Calculated properties

With r²SCAN on r²SCAN+rVV10 geometries, we obtain for a C atom (bonded to 3 H and C; 2.2 Å above the adsorbate-free surface's top heavy atom) of intact adsorbed iPrOH on dried non-crystalline SiO2 with strained, surface-exposed Si and free OH at an areal density of 1.4 nm⁻² (0.69 nm⁻² coverage) (remark: one small patch, and a learned potential made the glass; the surface is metastable, as it has a lower form; at best metastable, as a reacted form is lower) a ground-state QTAIM charge of C of 0.07 e, a C Bader charge (core-hole state, incl. hole charge) of -1.10 e and a number of electrons gained by the adsorbate on core-hole formation from Bader analysis, which overestimates the charge transfer of 0.07.
Calculations on a C atom (in C10H31N5Ta, which has no bond to the surface; bonded to 3 H and N; one of 10 alike) of reacted Ta(NMe2)5 (turned into C10H31N5Ta (with H from the slab, with no bond to the surface)) on Ru(0001) with 1 ML of H in fcc sites (0.99 nm⁻² coverage) with r²SCAN on r²SCAN+rVV10 geometries (remark: other products may be lower) yield a ground-state QTAIM charge of C of 0.32 e and a range of initial-state C 1s core-level shifts among like atoms (max − min) of 0.90 eV.